First-principles data

At the DFT-PBEsol level, Ga6NSb2PAs2 (space group Pm) (remark: doubtful: the cell and its end members may not have kept one structure) shows an enthalpy of mixing ΔH_mix from the Pm end members Ga6NP3As2 and Ga6NSb3As2 of 31.02 meV atom⁻¹.